First-principles data

HP-bismuth(III) oxide (space group P31c), (11-20) slab by r2SCAN+rVV10 -> surface energy γ 0.70 J/m2
LiIn₃GaP₃TeS (space group Imm2), (011) slab by r2SCAN+rVV10 -> surface energy γ 0.73 J/m2
TaIrB2 (space group P-6m2), (10-11) surface by DFT-PBEsol -> surface energy γ 2.17 J/m2
CaSn₄Te₅ (space group I4/mmm), (110) slab by r2SCAN+rVV10 -> surface energy γ 0.33 J/m2
K₂NaMoO₃F₃ (space group R3), (11-20) slab by r2SCAN+rVV10 -> surface energy γ 0.58 J/m2
Ca₂TcC₂ (space group Pnma), (112) slab by DFT-PBEsol -> surface energy γ 1.22 J/m2
Sr3LaTiNb3O12 (space group R-3m), (32-51) surface by DFT-r2SCAN -> surface energy γ 1.45 J/m2
LaScTe2 (space group R-3m), (10-14) surface by DFT-r2SCAN -> surface energy γ 0.37 J/m2
ordered Hf₀.₅Zr₀.₅CoSb (space group P-4m2), (100) slab, spin-paired calculation by DFT-r2SCAN (remark: may be polar) -> surface energy γ 1.90 J/m2
NiAs-type magnesium selenide, (11-24) slab by DFT-r2SCAN -> surface energy γ 0.61 J/m2
Sc₄SbSeBr₄ (space group P-3m1), (0001) slab by DFT-r2SCAN -> surface energy γ 0.02 J/m2
CuNi6O12 (space group I41/amd), (110) surface by DFT-r2SCAN -> surface energy γ 1.17 J/m2
Cs₂LiBiO₃ (space group P2₁3), (111) slab by DFT-r2SCAN -> surface energy γ 0.31 J/m2
ordered Cd₀.₅Zn₀.₅Sb₀.₅As₀.₅ (space group P2₁2₁2₁), (111) slab by DFT-r2SCAN -> surface energy γ 0.47 J/m2
Hf₅Si₃B (space group P6₃/mcm), (0001) slab by DFT-PBEsol -> surface energy γ 2.32 J/m2
BiPtSe (space group P213), (211) surface by r2SCAN+rVV10 -> surface energy γ 0.81 J/m2
ErHgSn (space group P63mc), (10-12) surface by DFT-r2SCAN -> surface energy γ 0.62 J/m2
CuAl₄Sb₃Te₂ (space group I-4m2), (001) slab by DFT-r2SCAN (remark: may be polar) -> surface energy γ 0.92 J/m2
Sr₂Bi₂CuTi₃O₁₂ (space group C2), (101) slab by DFT-r2SCAN -> surface energy γ 0.83 J/m2
Cu₂SiTe₃ (space group P4₂/mnm), (201) slab by DFT-r2SCAN -> surface energy γ 0.28 J/m2
BaMg₃GeN₄ (space group Cm), (40-1) slab by DFT-r2SCAN (remark: may be polar) -> surface energy γ 1.28 J/m2
V₇SbO₂₀ (space group P1), (100) slab by r2SCAN+rVV10 -> surface energy γ 0.64 J/m2
ThTc₃C (space group Pm-3m), (210) slab by r2SCAN+rVV10 -> surface energy γ 2.39 J/m2
Bi₄As₄O₁₁S (space group Pc), (010) slab by r2SCAN+D4 -> surface energy γ 0.29 J/m2
Cd8Te7Se (space group F-43m), (110) surface, another cut by r2SCAN+rVV10 -> surface energy γ 0.46 J/m2
BaHfTe₃ (space group Pnma), (100) slab by DFT-r2SCAN (remark: perhaps lowered by a distortion) -> surface energy γ 0.42 J/m2
ZnGaAlGeN₄ (space group Pc), (110) slab by DFT-r2SCAN (remark: may be polar) -> surface energy γ 2.04 J/m2
ordered SiTe₀.₅S₁.₅ (space group C2), (112) slab by DFT-r2SCAN -> surface energy γ 0.56 J/m2
Hf₃Te₄ (space group P6₃/m), (11-20) slab by r2SCAN+rVV10 -> surface energy γ 0.76 J/m2
TaW₃ (space group Immm), (001) slab by DFT-r2SCAN -> surface energy γ 3.37 J/m2
Be3AlTi4N7 (space group P3m1), (01-13) surface by DFT-r2SCAN -> surface energy γ 1.67 J/m2
Hf2Al3 (space group Fdd2), (111) surface by DFT-r2SCAN -> surface energy γ 2.01 J/m2